DFT results

Within PET-OMat-S+D3(BJ) (machine-learned potential), CuPt-ordered GaAlAs2 (uniaxial [0001] strain of -1.5%) is found to have an energy relative to the unstrained cell of 2.047 meV/atom and a uniaxial stress, positive in tension of -1.877 GPa.